alpha-cristobalite SiO2 (101) surface carrying 4.9 × 10¹⁴ single silanols/cm², band of the Si-O stretch of OH bonded to Si (mixed with the bend of OH bonded to Si; one mode per cell) at the reacting site after the step Hf-O-H* + SiH3(NiPr2) → Hf-O-SiH3* + HNiPr2 (earlier: HfCl4 binds at O-H and loses Cl as HCl, then H2O replaces the grafted group's Cl with OH, releasing HCl (three times)), 1.6 nm² surface cell
functional: rev-vdW-DF2
remark: such values missed their lab check in r2SCAN+rVV10; the product may have lower forms
harmonic wavenumber: 902 cm-1

o-HfO2 in Pca21, F_O center, Wyckoff 4a site, coordinated by 3 Hf and 1 O, mean neighbour distance 2.21 Å
functional: r²SCAN
unpaired electrons (charge +1): 0.0
unpaired electrons (charge 0): 1
unpaired electrons (charge -1): 0.0

Rh(111) with 1.0×10¹⁴ Br/cm² on its terrace, etch step *Rh + *Br → RhBr(g) (the Rh is an adatom, and takes Br from the terrace), 0.99 nm² supercell
functional: RPBE//r2SCAN+rVV10
remark: not checked against measurements; its electronic state is in doubt; r2SCAN+rVV10's magnetism here may be an artefact
activation barrier (from the start of the path): 0.13 eV
reverse barrier (from the adsorbed products): 0.22 eV

amorphous Ga-Zn oxide (Ga:Zn = 1:2), H atom (of a hydroxyl; nearest O at 1.033 and 1.43 Å; its O has Zn at 1.98 Å (which has 3 O), Zn at 2.05 Å (5 O), Ga at 2.26 Å (4 O)) at interstitial H (charge -1; as a hydroxyl; nearest metals Zn at 2.3 Å, Zn at 2.4 Å, Ga at 2.6 Å, Ga at 2.6 Å and Ga at 2.9 Å)
functional: r²SCAN
remark: such values missed their lab check, which had only other elements; a learned potential made the glass; metals trap two of the electrons, and in HSE06 such forms are almost never as stable as charge +1
quadrupole coupling C_Q of ²H: 0.131 MHz
field-gradient asymmetry η: 0.05